Crystal; System; Method; Remark; Initial-state O 1s core-level binding energy shift relative to the O average in the defect-free film [eV]; ΔEB(O 1s, initial state) with respect to the same site in the defect-free cell [eV]
low-density amorphous InGaZnO₄ (5.24 g/cm³); "O atom (bonded to 1 In, 1 Ga and 1 Zn; 3.74 Å from the defect) (the lower in shift of 2 such) at an O vacancy holding one H (charge +1; as H on metal; the missing O was bonded to 1 Ga and 2 Zn; nearest metals Ga at 1.9 Å, Zn at 2.1 Å, Zn at 2.2 Å, Zn at 3.0 Å and Ga at 3.0 Å)"; r²SCAN; "not checked against measurements; a learned potential made the glass; includes a lasting rearrangement of the glass; without the cell's charged background, about 0.2 eV higher per unit of positive charge; with the core hole its sign may differ"; 0.18; 0.42